Crystal & Case & Method & Remark & Result \\
\hline
Si-alloyed polar Pca2₁ Hf0.5Zr0.5O2 with Si on 3.12% of cation sites & stress-free, one quasi-random Zr16Hf15SiO64 cell & HSE06 on r²SCAN+rVV10 geometries & not checked against measurements & calculated Eg (counting any defect levels) 5.6 eV \\
aqueous cleavage of the Si-Si bond of SiH3-SiH3 (a cluster model of silicon) by F⁻ & 3 further explicit waters, etchant at 1 mol/L, associative path & PBE0-D3(BJ)/SMD//B3LYP-D4 & this method missed its lab check; no saddle was found, so a constrained structure stands in for it & G(TS3, Si-O forming) − G(separated reactants) at 25 °C 96.1 kJ/mol \\